a-InGaZnO4 at a low density of 4.75 g/cm³, Zn atom (neighbours O at 1.82, 1.89 and 2.06 Å; nearest metal Ga at 2.97 Å; 1.95 Å from the defect) at an O vacancy (charge +2; the missing O was bonded to 1 In, 1 Ga and 2 Zn; nearest metals Zn at 2.0 Å, Ga at 2.1 Å, Zn at 2.1 Å, In at 2.9 Å and Zn at 3.1 Å) by r2SCAN (remark: such values missed their lab check; a learned potential made the glass; the sign means little, as η is near 1) => ⁶⁷Zn NMR quadrupolar coupling parameter C_Q 46.6 MHz, electric-field-gradient (EFG) asymmetry η 0.94